Calculated properties

crystal & symmetry & theory & remark & highest zone-center phonon [cm⁻¹] \\
\hline
Ba2 La1 O6 Sb1 & C2/m & DFT (r2SCAN) & without LO-TO splitting & 721 \\
Pt1 Sc1 & Cmcm & DFT-PBEsol & without LO-TO splitting & 225 \\